Computed values

Within optPBE-vdW, BaCrNiAs₂ (space group I4̄m2) (external pressure of 16 GPa) is found to have a D(E) averaged from about 0.2 eV below to about 0.2 eV above E_F of 0.504 states/eV per atom, a spin polarization around the Fermi energy of 26.30 % and a largest local spin magnetic moment μ_spin of 1.945 μB.
Within GFN1-xTB (tight binding), Ge₃Si₂C (space group I4̄m2) (external pressure of 2.5 GPa) is found to have a D(E) averaged from about 0.2 eV below to about 0.2 eV above E_F of 0.051 states/eV per atom.
SnCd3SSe3 (space group R3m) (on the lattice of SnGe3SSe3) was studied in MS0, where its D(E) averaged from about 0.2 eV below to about 0.2 eV above E_F equals 0.114 states/eV per atom.
Within SCAN, LaScPS (space group R3m) (in the unit cell of LaYPS) is found to have a D(E) averaged from about 0.2 eV below to about 0.2 eV above E_F of 0.407 states/eV per atom and an average Fermi velocity of 5.590 10⁵ m/s.
ordered LaAs₀.₅Sb₀.₅ (space group P4/mmm) was studied in DFT (LDA), where its D(E) averaged from about 0.2 eV below to about 0.2 eV above E_F equals 0.127 states/eV per atom.
Nb₄ZnGeC₂ (space group P6̄m2) (in the unit cell of Nb₄AlGeC₂) was studied in DFT-r2SCAN, where its D(E) averaged from about 0.2 eV below to about 0.2 eV above E_F equals 0.421 states/eV per atom.
Within DFT-PBEsol, NiAs-type AlAs is found to have a D(E) averaged from about 0.2 eV below to about 0.2 eV above E_F of 0.207 states/eV per atom, an average Fermi velocity of 6.626 10⁵ m/s, a free-carrier plasma energy averaged over all directions of 4.011 eV, a free-carrier plasma energy in the ab plane of 3.860 eV, a Drude ħω_p (c-axis component) of 4.296 eV and a mean ρ_0 × λ over crystal directions of 25.68 10⁻¹⁶ Ω m².
Zr₂W (space group C2/m) (in the unit cell of Ti₂W) was studied in DFT-r2SCAN, where its D(E) averaged from about 0.2 eV below to about 0.2 eV above E_F equals 1.043 states/eV per atom.
ScPtPdIn (space group F4̄3m) (-3.6% (111) biaxial strain, out-of-plane dimension fixed) was studied in r²SCAN+SOC, where its D(E) averaged from about 0.2 eV below to about 0.2 eV above E_F equals 0.430 states/eV per atom, its average Fermi velocity equals 6.876 10⁵ m/s, its energy relative to the unstrained structure equals 54.11 meV atom⁻¹ and its half-trace of the in-plane stress tensor (compression negative) equals -15.19 GPa.
hexagonal close-packed Ir was studied in DFT-HSE06, where its D(E) averaged from about 0.2 eV below to about 0.2 eV above E_F equals 0.878 states/eV per atom.
Within optB86b-vdW, TaNbV₃ (space group Cm) (external pressure of 6 GPa) is found to have a D(E) averaged from about 0.2 eV below to about 0.2 eV above E_F of 1.497 states/eV per atom.
Hf₂ReS₃Te₃ (space group P3m1) was studied in r²SCAN+rVV10, where its D(E) averaged from about 0.2 eV below to about 0.2 eV above E_F equals 0.388 states/eV per atom.